Calculated properties

With PBE+D3(BJ), we obtain for 3R-MoSSe (space group R3m, #160) a hole effective mass mh* harmonically averaged over directions of 0.767 m0.
Calculations on Zn substituting for Y (site 2 of 2) in ScInY2O6 (space group R3) (25% Zn) with WC yield a computed highest occupied to lowest unoccupied eigenvalue gap of 0.000 eV.
Calculations on HfTiNbN3 (space group Imm2) with MACE-MPA-0 (machine-learned potential) yield an average volume per atom of 11 Å^3/atom.
Calculations on Cd_In (site 6 of 6) in In3As2Sb (space group P1, #1) (1 in 12) with r2SCAN yield a computed highest occupied to lowest unoccupied eigenvalue gap of 0.000 eV.
Calculations on Cu4Co (space group C2/m, #12) with EAM (force field) yield a min. optical phonon freq. at Γ (imag. as negative) of 125.6 cm^-1.
Calculations on WHfN2(11-20) surface (space group P-6m2, #187) (7.3 Å film) with revPBE yield a density of electronic states g(E) within roughly 0.2 eV on either side of the Fermi level of 0.554 states/eV per atom.
With WC, we obtain for epsilon-InAu3(100) surface (9.4 Å film) a density of electronic states g(E) within roughly 0.2 eV on either side of the Fermi level of 0.401 states/eV per atom.
Calculations on Zr4Se3S5 (space group P1) with r2SCAN yield an average volume per atom of 22 Å^3/atom.